Q: What does r²SCAN+U give for LiNi2FeO6 (R3, rhombohedral)?
A: The maximum local magnetic moment is 3.84 Bohr magnetons, the saturation magnetization is 0.64 T and the energy by which FM order is favored over the best competing order is 7 meV per magnetic atom.

Task: estimate the DFT (r2SCAN) result for CaZn5 (P6/mmm).
Answer: maximum phonon frequency ω_max at the Gamma point (no NAC) 235 cm^-1, lowest optic-mode frequency ω_opt,min 87 cm^-1 and vibrational frequency of calcium moving in phase with its own copies 172 cm^-1